Q: What does r²SCAN give for WSi2 [Cccm]?
A: The mean surface energy of the equilibrium shape is 2.28 J/m², the share of the equilibrium shape on its main form of face is 23 %, the flatness of the equilibrium shape is 1.04, the elongation of the equilibrium shape is 1.05, the sphericity of the equilibrium shape is 0.96 and the formation energy of a 5 nm particle is -0.034 eV per atom.

Q: What does GGA-PBEsol give for Nb2Si [P6_222]?
A: The energy of formation is -0.62 eV/atom.

Task: estimate the r²SCAN result for Cu3S4 [Fd-3m].
Answer: calculated band gap 0.00 eV

Q: What does r²SCAN give for ZrAu [P4/mmm]?
A: The energy of formation is -0.34 eV/atom.

Q: What does GGA-PBEsol give for Sr2Sc7Hf2In3C3O2 [P4mm]?
A: The volume is 18.8 Å³/atom.

Q: What does r²SCAN+rVV10 give for Cu2MgSiTe3S [Cm]?
A: The static permittivity that screens a point charge is 10.4.

Task: estimate the r²SCAN result for Ag3Zn4 [P6_3/m].
Answer: density 9.04 g/cm³, energy above competing phases 18 meV/atom, cohesive energy 2.10 eV/atom and states at Fermi level 0.26 per eV per atom

Q: What does r²SCAN give for Li4Pt7As6 [Im-3m]?
A: The density is 11.18 g/cm³, the cohesive energy is 4.33 eV/atom and the states at Fermi level is 0.31 per eV per atom.

Task: estimate the r²SCAN result for a (510)-oriented surface of LiTa4Os5 [C2/m].
Answer: work function 4.79 eV

Q: What does r²SCAN give for KBaTa2Si6O18 [P312] (remark: the magnetic order is undecided)?
A: The net moment is 0.04 μB/atom.

Task: estimate the r²SCAN result for ScAu2Ga [Cmcm].
Answer: shear modulus 35 GPa and Young's modulus 96 GPa

Task: estimate the r²SCAN result for Ti2MnFe3Ge2 [P-4m2] (remark: the magnetic order is undecided).
Answer: net moment 0.12 μB/atom

Task: estimate the HSE result for Ag2SiTe3 [Imm2].
Answer: calculated band gap 0.00 eV

Task: estimate the r²SCAN result for the (113) surface of LaPd4Al [P4/mmm].
Answer: surface energy 1.31 J/m2

Q: What does r²SCAN give for a (10-1)-oriented surface of PdCr2O6 [P2/m]?
A: The work function is 6.71 eV.

Q: What does DD-r²SCANH with spin-orbit coupling give for GeSeS [P21/c]?
A: The calculated band gap is 3.33 eV.